Calculated properties

CaGa2SiO6 in P-1, #2
functional: DFT-r2SCAN
formation energy from the elements: -2.68 eV/atom

TlCaCl3 in Pnma, #62
functional: G0W0@r2SCAN (with r2SCAN's spin-orbit coupling added)
calculated G0W0+SOC direct band gap: 6.64 eV
calculated direct QP gap minus fundamental QP gap (G_0W_0, SOC included): 0.08 eV

Li2Be3Si in P312, #149
functional: DFT-r2SCAN
total magnetic moment per atom: 0.00 μ_B/atom

Li4AgCl5 in I4/mmm, #139, carriers: both
functional: HSE06 with spin-orbit coupling where it matters
effective mass of electrons: 0.55 m_e

K4HfTe4 in Pnma, #62
functional: r2SCAN+rVV10 with independent particles and HSE06's gap, at long wavelengths
static birefringence Δn (IPA): 0.016
static refractive index in the independent-particle approximation: 2.10

La2GeI2 in R-3m, #166
functional: r2SCAN+D4
remark: without LO-TO splitting
top zone-centre optical mode: 180 cm-1

CsCl-type TlBr in Pm-3m, carriers: electrons
functional: PBEsol, with the gap widened to HSE06's
high-frequency dielectric constant with the band gap corrected to the HSE06 value: 5.5
static dielectric constant ε_0 with a scissor correction to the HSE06 gap: 62.4

CsNa2Ag3P2 in R-3m
functional: DFT-r2SCAN
D_calc: 4.75 g cm⁻³
E_compound − E_competing phases: 19 meV/atom
atomization energy per atom: 2.64 eV/atom

LiSc2Ga in Fm-3m, #225
functional: DFT-r2SCAN
D_calc: 3.62 g cm⁻³
atomization energy per atom: 3.49 eV/atom
Fermi-level density of states: 0.66 per eV per atom

Rb3Ta3O6(BO3)2 in P-62m
functional: DFT-r2SCAN
remark: without LO-TO splitting
top zone-centre optical mode: 1298 cm-1

GeAs in P63/mmc, #194
functional: r2SCAN+rVV10
D_calc: 5.03 g cm⁻³
E_compound − E_competing phases: 22 meV/atom
atomization energy per atom: 3.59 eV/atom
experiment: GeAs (tetragonal high-pressure phase (distorted NaCl), quenched, I4mm): density = 6.1 g/cm³ (X-ray density)

Ca2SiI6 in R-3, #148
functional: r2SCAN+rVV10
total magnetic moment per atom: 0.00 μ_B/atom

Nb2GaC MAX phase in P63/mmc
functional: r2SCAN, from the optical spectrum
ω_p,intra: 4.57 eV

NaCuHfSeS2 in Cmcm
functional: DFT-r2SCAN
D_calc: 5.53 g cm⁻³
E_compound − E_competing phases: 16 meV/atom
atomization energy per atom: 4.63 eV/atom

NaLi2TaS4 in I-42m, #121
functional: DFT-r2SCAN
calculated direct band gap: 3.26 eV

Pb2O3 in R-3, #148
functional: DFT-r2SCAN
formation energy from the elements: -1.08 eV/atom
experiment: Pb2O3 (P21/c): formation enthalpy = -491.7 kJ/mol, or -1.019 eV/atom (298 K)